formula; space group; case; method; volume [A^3/atom]
BiSbF6; Amm2; -; LDA; 13.0
MgSe; P4_2/mnm; -; BEEF-vdW; 28.3
ordered AlP0.5As0.25Sb0.25; Pmm2; at a pressure of 1.5 GPa; GFN1-xTB (tight binding); 21.7
ordered GaAsS0.5Te2.5; R3m; -; rVV10; 27.4